tetragonal YAgCdF6 (yttrium silver cadmium fluoride) (P42nm); r2SCAN; formation enthalpy -2.99 eV/atom
rhombohedral Cs3CaIn3I8 (cesium calcium indium iodide) (R-3m); r2SCAN+rVV10; formation enthalpy -1.23 eV/atom
orthorhombic Hf-Pd-Al compound HfPdAl2 (Cmcm); r2SCAN; formation enthalpy -0.70 eV/atom
tetragonal Fe-Ir compound FeIr2 (I4/mmm); r2SCAN; formation enthalpy -0.07 eV/atom
SrMn3Al9 (C2/m); r2SCAN; formation enthalpy -0.24 eV/atom
monoclinic RbCr2F7 (rubidium chromium fluoride) (P2/m); r2SCAN+U; formation enthalpy -3.04 eV/atom
NaSrCrO4 (P21/m); r2SCAN+U; formation enthalpy -2.37 eV/atom
tetragonal Mg2Ir5B2As (P4/mbm); r2SCAN; formation enthalpy -0.46 eV/atom
orthorhombic Sc4BCl6 (Pbam); r2SCAN; formation enthalpy -2.04 eV/atom
tetragonal LaNi4Si2 (lanthanum nickel silicide) (I4/mcm); r2SCAN; formation enthalpy -0.57 eV/atom
orthorhombic SrMnHf2N4 (strontium manganese hafnium nitride) (Cmcm); r2SCAN; formation enthalpy -1.47 eV/atom
YAg5Al7 (Imm2); r2SCAN; formation enthalpy -0.18 eV/atom
monoclinic CuFe2(PO4)3 (C2/c); r2SCAN+U; formation enthalpy -1.97 eV/atom
cubic Ti3AuC (titanium gold carbide) (Pm-3m); r2SCAN; formation enthalpy -0.72 eV/atom
monoclinic AcCH (C2/m); r2SCAN; formation enthalpy -0.48 eV/atom
monoclinic SrGaIrO5 (strontium gallium iridium oxide) (C2/c); r2SCAN; formation enthalpy -1.85 eV/atom
tetragonal Cu-Zn compound Cu5Zn3 (P4/mmm); r2SCAN; formation enthalpy -0.08 eV/atom
orthorhombic Nb-Ru-Al compound NbRu4Al3 (Pmmm); r2SCAN; formation enthalpy -0.70 eV/atom
trigonal FrTl3Br8 (francium thallium bromide) (P-3m1); r2SCAN+rVV10; formation enthalpy -0.82 eV/atom
orthorhombic Sc-Rh-In compound Sc6Rh2In (Immm); r2SCAN; formation enthalpy -0.63 eV/atom
cubic antiperovskite Sr3PN; r2SCAN+rVV10; formation enthalpy -1.02 eV/atom
tetragonal CaCuZnSi2 (calcium copper zinc silicide) (I-4m2); r2SCAN; formation enthalpy -0.41 eV/atom
orthorhombic SrAg2TeSe4 (Imma); r2SCAN+rVV10; formation enthalpy -0.56 eV/atom
monoclinic C24H26Cl2N4O12 (P2/c); r2SCAN+rVV10; formation enthalpy -0.47 eV/atom
Ti5NbGa3 (P63/mcm); r2SCAN; formation enthalpy -0.47 eV/atom
cubic Fe-Rh-Pt-Cu compound FeRhPtCu (F-43m); r2SCAN; formation enthalpy -0.23 eV/atom
orthorhombic Sc-Mn-Pt compound ScMnPt2 (Pmmm); r2SCAN; formation enthalpy -1.02 eV/atom
monoclinic Sn4GeS6 (Cc); r2SCAN+rVV10; formation enthalpy -0.38 eV/atom
Ca2Rh2Zn (C2/c); r2SCAN; formation enthalpy -0.46 eV/atom
tetragonal Nb-Mo compound Nb8Mo (I4/mmm); r2SCAN; formation enthalpy -0.03 eV/atom
SrY5Bi6 (C2/m); r2SCAN+rVV10; formation enthalpy -1.09 eV/atom
monoclinic Mg-Ag-Ga compound Mg4Ag4Ga3 (C2/m); r2SCAN; formation enthalpy -0.13 eV/atom